Mo1 S1 Se3 W1 (P2₁/m) (under an applied pressure of 1 GPa) was studied in HSE06@PBE, where its theoretical min. direct gap equals 1.663 eV.
Within MACE-MPA-0 (machine-learned potential), Ba1 Nb1 O6 Pb1 Ta1 (F-43m) is found to have a bulk modulus B_0 of 166 GPa.